DFT results

When Sr3Mg2P4 (space group C2/m) is calculated with HSE06, the calculated minimum direct energy gap is 0.548 eV.
When Ru4Si3Ge3 (space group C222) is calculated with HSE06, the calculated minimum direct energy gap is 0.845 eV.
We ran HSE06 on trigonal SrBi$_{2}$O$_{6}$ (space group P$\bar{3}$1m, #162) and found that its calculated minimum direct energy gap is 3.009 eV and its directionally averaged hole effective mass (harmonic mean) is 4.484 m₀.
When triclinic C$_{10}$H$_{14}$O$_{4}$Pt (space group P$\bar{1}$, #2) (-2.4% biaxial strain parallel to (001), zero out-of-plane strain) is calculated with DD-RSH-CAM, the calculated minimum direct energy gap is 5.560 eV.